{"formula": "Ga5As3Te3", "sg": "Cm", "case": "(010) surface", "xc": "r2SCAN+rVV10", "IP [eV]": 5.29}
{"formula": "Sr2PoO", "sg": "#166", "xc": "DFT (r2SCAN)", "crystal density [g cm⁻³]": 6.14, "energy above the lowest-energy combination of other phases [meV atom⁻¹]": 345, "cohesive energy [eV atom⁻¹]": 4.18}
{"formula": "Rb2Te2", "sg": "#55", "xc": "r2SCAN+rVV10", "magnetic moment [Bohr magnetons per atom]": 0.00}
{"formula": "BaZrN2", "sg": "P4/nmm", "xc": "DFT (r2SCAN)", "heat of formation [eV atom⁻¹]": -1.54}